{"formula": "S on N's site with added H near the interface of SiO2 on the polar faces of GaN", "case": "3.9 Å into the GaN from interface 1, the Ga face, (0001), of GaN against SiO2", "xc": "hybrid DFT (HSE06)", "remark": "one site in one model; one charge is only metastable; this method missed its lab check", "thermodynamic charge-state transition energy (+2/+1) from the valence band top of GaN [eV]": 3.27}
{"formula": "Hf2Si2O5N2 with an amorphous structure", "case": "reaction Si-N + HCl → Si-Cl + H-N of one molecule with one Si-N bond, for a single 1.7 Å bond selected for its low transition-state energy, attacked Si coordinated by 3 O and 1 N, leaving N by 2 Si and 2 Hf at 88°, 121° and 142° to that bond", "xc": "r2SCAN on r2SCAN+rVV10 geometries", "remark": "not checked against measurements; a learned potential made the glass; the search is unsure in glasses with a metal", "relative energy ΔE of the reactant complex (free gas + empty glass = 0) [eV]": 0.58}